Calculated properties

1. orthorhombic GdLuO₃ in Pnma, no. 62: DFT (r2SCAN) net magnetic moment 0.00 μB per atom
2. orthorhombic NbFeNiAs in Pnma, no. 62: r2SCAN+rVV10 net magnetic moment 0.00 μB per atom
3. triclinic Li₂Mn(CO₃)₂(O₂) in P1̄, no. 2: r2SCAN+U net magnetic moment 0.00 μB per atom
4. trigonal Ni₃AlSn in P3̄m1, no. 164: DFT (r2SCAN) net magnetic moment 0.00 μB per atom
5. TaMo2C2 in P63cm: DFT (r2SCAN) net magnetic moment 0.00 μB per atom
6. orthorhombic CdBeO₂ in Pna2₁, no. 33: DFT (r2SCAN) net magnetic moment 0.00 μB per atom
7. orthorhombic GaSbS₃ in Pnma, no. 62: optB86b-vdW net magnetic moment 0.00 μB per atom
8. tetragonal TiCoZnSb₂ in I4/mmm, no. 139: r2SCAN+rVV10 net magnetic moment 0.00 μB per atom
9. orthorhombic Rh₃SbTe₅ in Pnma, no. 62: r2SCAN+rVV10 net magnetic moment 0.00 μB per atom
10. monoclinic LiAlV₂S₆ in C2, no. 5: r2SCAN+rVV10 net magnetic moment 0.00 μB per atom
11. orthorhombic TaNbIr₈ in Amm2, no. 38: revTPSS net magnetic moment 0.00 μB per atom
12. ZnAl6SiP8 in Imm2: LAK net magnetic moment 0.00 μB per atom
13. tetragonal V₃Tc₃MnRu in P4mm, no. 99: r2SCAN+rVV10 net magnetic moment 0.42 μB per atom
14. orthorhombic W₃O₅ in Pnma, no. 62: DFT (r2SCAN) net magnetic moment 0.00 μB per atom
15. Zn3Be2O5 in P3: DFT (r2SCAN) net magnetic moment 0.00 μB per atom
16. tetragonal Mg₃Sb₂As₄ in I4₁22, no. 98: r2SCAN+rVV10 net magnetic moment 0.00 μB per atom